γ-MoC (P-6m2) (at 12 GPa) was studied in PET-OMat-S (machine-learned potential) (remark: without LO-TO splitting), where its highest zone-center phonon frequency equals 616 cm⁻¹.
Within revTPSS, SnMoSe2Te2 (P3m1) (remark: doubtful: it includes the strain energy of another functional's geometry) is found to have a formation energy of -0.25 eV per atom.